- Pd3Ag7 (P-1), Pt on the Ag site (PtAg) (site 3 of 4), 1 in 21: HSE06 near-Fermi-level density of states (DOS, window half-width ≈ 0.4 eV) 0.220 states/eV per atom
- CrHfCN (P4/mmm), P on the C site (PC), 1 in 8: r²SCAN near-Fermi-level density of states (DOS, window half-width ≈ 0.4 eV) 0.173 states/eV per atom, net spin magnetisation per cell 0.000 μB, largest on-site spin moment 2.751 μB
- TiNbSi (Ima2): r²SCAN theoretical density 5.913 g/cm3, average nearest-neighbor distance 2.588 Å, cell length a 5.020 Å, b lattice parameter 6.153 Å, c-axis length 6.141 Å, avg. distance from Ti to its 15 NNs 3.001 Å
- RbCN5O2 (P1): r²SCAN cell length a 5.162 Å, b lattice parameter 6.545 Å, c-axis length 8.806 Å